DFT results

junction between GaAs and AlxGa1−xAs (x = 0.5625), pseudomorphic on GaAs(001) by HSE06 + SOC → conduction band lineup (second layer measured from the first layer) 0.324 eV, valence band lineup (first layer measured from the second layer) 0.328 eV, computed energy gap of the first layer 1.304 eV, computed energy gap of the second layer 1.956 eV
InGaAs2 (100) [zincblende (110)]/Te3SeO8 (001) heterojunction by r2SCAN+rVV10 with HSE06 band edges → valence band lineup (film measured from the substrate) 2.72 eV, conduction band lineup (film measured from the substrate) -0.63 eV
a-La0.6Ga0.4O1.5/single-layer WS2 by r2SCAN (remark: a learned potential made the glass; this method failed its lab check) → dielectric layer mass density 5.566 g/cm^3, electronic contribution to the insulator's dielectric constant 3.756
Ti5Si4 (101) deposited on BP (110) by r2SCAN+rVV10 (remark: this method failed a lab check: work of separation) → work of separation per unit area 2.56 J/m^2
In2Se3-tet on MoSeTe by r2SCAN+rVV10 with HSE06 band edges → conduction band lineup (top layer measured from the bottom layer) -0.562 eV
amorphous SiO2/largely crystalline HfO2 with a layer of Bi oxide at 3.6×10¹⁴ cations/cm² by r2SCAN (remark: a learned potential made the glass; this method failed its lab check) → ΔVt -0.483 V, added stack thickness Δt 1.604 Å, formation energy per cation from the crystalline oxide -0.541 eV
lithium interstitial defect at the interface formed by GaP on the (001) face of silicon, 1.69×10¹⁴ per cm² by r2SCAN → E(interstitial in Si interior) − E(main interface site) -0.02 eV, energy at an interstitial site in the interface with respect to the main interfacial site 0.00 eV, relative energy of an interstitial in the bulk of GaP (main interface site as zero) 0.36 eV
La5Si3/Si (111) interface, with interfacial Mg by r2SCAN with HSE06 band edges (remark: this method failed its lab check) → electron barrier height 0.41 eV, hole barrier height 0.71 eV
nitrogen occupying germanium or silicon sites at the interface of silicon grown on (001)-oriented Si0.75Ge0.25, 1.66×10¹⁴ per cm² by r2SCAN (remark: another sort of site lies lower; the alloy is an ordered stand-in; a nearly equal site gives another shift) → energy change on moving the impurity from the main interface site to the Si site in the bulk of Si0.75Ge0.25 0.08 eV, relative energy of an interstitial in the bulk of Si0.75Ge0.25 (main interface site as zero) -0.35 eV, energy change on moving the impurity from the main interface site to the Ge site in the bulk of Si0.75Ge0.25 0.01 eV, energy at the Ge site in the sixth atomic layer of Si0.75Ge0.25 relative to the main interface site 0.01 eV, energy difference (Ge site in the 3rd atomic plane of Si0.75Ge0.25 minus main interface site) 0.03 eV, energy difference (Si site in the 3rd atomic plane of Si0.75Ge0.25 minus main interface site) 0.02 eV
largely disordered Ta3Be on an a-HfO2 substrate, interfacial oxygen 2 nm⁻² by r2SCAN (remark: a learned potential made the glass) → vacuum WF of the gate electrode with the dielectric removed 4.290 eV, unrelaxed work of separation 3.371 J/m^2
polar orthorhombic ZrO2 (100) deposited on SiO2 (001) [P4_12_12] by r2SCAN+rVV10 → minimum atom–atom distance between film and substrate 1.62 Å, interface dipole potential -0.58 eV
a-Lu0.6Si0.4O1.7/GaN by r2SCAN with hybrid band edges (remark: a learned potential made the glass; this method failed a lab check: barrier for electrons) → ΔE_c (barrier for electrons) 2.35 eV